First-principles data

Compound, Symmetry, Case, Method, Remark, Result, measured
Hf-Ti-Ru compound HfTiRu2, Fm-3m, -, r2SCAN meta-GGA, -, volume 16 Å³ per atom, -
cobalt boride CoB, Pnma, compare: elements, BEEF-vdW, -, formation energy in BEEF-vdW -0.339 eV per atom; spread of the formation energy over BEEF-vdW's ensemble 0.107 eV per atom, -
L21-Ni2TiAl(111) surface, -, non-spin-polarized, r2SCAN meta-GGA, -, surface energy 2.3 J/m², -
Mg5 S4 Se1(001) surface, I4/mmm, -, r2SCAN meta-GGA, -, surface energy 0.4 J/m², -
antiperovskite Mn3PtN, Pm-3m, -, r2SCAN meta-GGA, -, largest atomic moment 3.39 μB; magnetisation 0.00 T; size of the spin polarisation at Fermi level 0.00 %; lead of parallel spins over the best other order -109 meV per magnetic atom, -
yttrium copper oxide Y2Cu2O5, Pna2_1, transition: Néel, "HSE06 fit to orders, Monte Carlo", -, Néel temperature by the fit to orders in HSE06 16 K, -
B1 Cu2 Ga1 S4, I-4, -, HSE06 with spin-orbit coupling, -, excess of the least direct gap over the band gap by HSE06 with spin-orbit coupling 0.00 eV; narrowing of HSE06's band gap by spin-orbit coupling 0.00 eV, -
Mg4 S3 Te1, Pm-3m, -, r2SCAN meta-GGA, -, bulk modulus 69 GPa, -
TiTe3, P21/m, (101) surface, r2SCAN+rVV10, -, work function 4.7 eV, -
scandium vanadium oxide ScV2O6, Cm, -, r2SCAN+U+rVV10, the magnetic order is undecided, largest atomic moment 0.69 μB; magnetisation 0.10 T; lead of parallel spins over the best other order 0.0 meV per magnetic atom, -
rock-salt TaC, -, -, r2SCAN meta-GGA, -, shear modulus 232 GPa; Young's modulus 567 GPa, "shear modulus 220 GPa (B1, 300 K), Young's modulus 540 GPa"
Cu2 Ga2 S1 Te3, C2, -, r2SCAN+rVV10, -, formation energy -0.4 eV per atom, -
MgMnO3 ilmenite, -, -, r2SCAN+U, -, reduction limit against Li 3.25 V; capacity for Li of the first step of reduction 53 mAh/g, -
calcite-type AlBO3, R-3c, -, diffusion Monte Carlo on cohesion (with LDA's fixed nodes), -, cohesive energy by diffusion Monte Carlo 6.63 eV per atom, -
Fe2Co3, I4/mmm, -, r2SCAN meta-GGA, not an altermagnet, spin polarisation of a current along its best direction 0.00 %; largest altermagnetic splitting 0.00 eV; mean altermagnetic splitting 0.000 eV, -
gadolinium gallium oxide GdGaO3, Pnma, -, r2SCAN meta-GGA, -, shear modulus 91 GPa; Young's modulus 235 GPa, -
spinel ZnIn2O4, Fd-3m, -, derived from the RPA on formation and cohesion (on r2SCAN's orbitals), -, formation energy per O atom by the RPA -3.16 eV, -
LaPdPt3B, P6/mmm, -, r2SCAN meta-GGA, -, formation energy -0.9 eV per atom, -
Cd2 P1 Sb3 Si2, C2, -, G₀W₀@r2SCAN, -, least direct gap by G0W0 from r2SCAN 1.10 eV; excess of the least direct gap over the band gap by G0W0 from r2SCAN 0.00 eV, -
magnesium titanium nitride Mg4TiN4, P-1, -, r2SCAN meta-GGA, -, density 3.13 g/cm³; energy above competing phases 34 meV/atom; cohesive energy 4.58 eV/atom, -
gallium aluminum nitride GaAlN2, Pmc2_1, -, AFQMC on cohesion (with the RPA's size correction), -, cohesive energy by AFQMC 5.22 eV per atom; share of the cohesive energy that comes from correlation 39 %, -
lanthanum bismuth oxide LaBi5O9, Cm, -, r2SCAN+rVV10, -, computed band gap 1.5 eV, -
niobium selenide Nb2Se3, P2_1/m, -, DFT (PBEsol), -, bulk modulus 89 GPa, -
Ba1 In2 S2 Te2, F222, -, r2SCAN+rVV10, -, density 4.89 g/cm³; energy above competing phases 79 meV/atom; cohesive energy 3.74 eV/atom, -